Calculated properties

crystal, space group, functional, result
Ag2 Br3 Cu1, #156, r2SCAN+rVV10, average electron effective mass 0.22 m_e
BaCu2As2, I4/mmm, r2SCAN, bulk modulus B0 63 GPa